Calculated properties

1. orthorhombic Mg3SrO4 (Cmmm): HSE06 hybrid DFT density 4.119 g/cm³, mean distance to the nearest neighbour 2.182 Å, lattice constant a 6.380 Å, lattice constant b 8.983 Å, lattice constant c 3.159 Å, mean distance from the Mg site to its 6 nearest neighbours 2.206 Å
2. orthorhombic Ir5Al3 (Cmmm): r2SCAN meta-GGA density 15.61 g/cm³, mean distance to the nearest neighbour 2.591 Å, lattice constant a 6.859 Å, lattice constant b 8.097 Å, lattice constant c 3.991 Å, mean distance from the Ir site to its first shell of neighbours 2.724 Å
3. cubic Co3PtN (Pm-3m): r2SCAN meta-GGA density 11.78 g/cm³, mean distance to the nearest neighbour 2.052 Å, lattice constant a 3.789 Å, mean distance from the Co site to its 2 nearest neighbours 1.895 Å
4. orthorhombic Ni4CuAgAl2 (Cmmm): r2SCAN meta-GGA density 7.947 g/cm³, mean distance to the nearest neighbour 2.500 Å, lattice constant a 5.399 Å, lattice constant b 6.533 Å, lattice constant c 5.452 Å, mean distance from Cu to its 12 nearest neighbours 2.557 Å
5. KP3 (I4/mcm): r2SCAN meta-GGA density 1.767 g/cm³, mean distance to the nearest neighbour 2.342 Å, lattice constant a 7.710 Å, lattice constant c 8.348 Å, mean distance from the K site to its 8 nearest neighbours 3.520 Å
6. chalcopyrite MgSnAs2 (I-42d): r2SCAN meta-GGA density 4.402 g/cm³, mean distance to the nearest neighbour 2.617 Å, lattice constant a 6.087 Å, lattice constant c 11.93 Å, mean distance from Sn to its 4 nearest neighbours 2.619 Å
7. LiMnCl6 (C2/m): rVV10 density 2.576 g/cm³, mean distance to the nearest neighbour 2.302 Å, lattice constant a 5.961 Å, lattice constant b 10.45 Å, lattice constant c 6.117 Å, β of the conventional cell 111.7 °
8. rhombohedral NaLaSe2 (R-3m): DFT (PBEsol) density 4.797 g/cm³, mean distance to the nearest neighbour 3.005 Å, lattice constant a 4.329 Å, lattice constant c 20.47 Å, mean distance from the Na site to its 6 nearest neighbours 3.069 Å [observed: a = 4.348, c = 20.79 Å (α-NaFeO2 type, hexagonal axes)]